DFT results

1. 4H-carborundum, C-Ti pair (Cᵢ–Ti_Si), 4H polytype, charge +1, spin 1/2, on the quasi-cubic site of Si, about Cs symmetry, nucleus: C with 4 Si at 1.87 to 1.89 Å, 3.05 Å from the atom with the most spin, mean of 2 alike: HSE06 (remark: this charge is never the stable one) A(¹³C) principal value (smallest in magnitude) 8.39 MHz, principal ¹³C hyperfine coupling constant of intermediate magnitude 8.56 MHz, principal ¹³C hyperfine coupling constant of largest magnitude 14.2 MHz, part of the ¹³C hyperfine constant a_iso due to core-electron spin polarization -1.69 MHz
2. diamond (carbon), vacancy-Be pair (VC–BeC), charge -3, spin 1/2, about Cs symmetry, nucleus: C with 3 C at 1.49 to 1.52 Å, with the most spin, mean of 2 alike: HSE06 A(¹³C) principal value (smallest in magnitude) 171 MHz, principal ¹³C hyperfine coupling constant of intermediate magnitude 172 MHz, principal ¹³C hyperfine coupling constant of largest magnitude 283 MHz, part of the ¹³C hyperfine constant a_iso due to core-electron spin polarization -40.9 MHz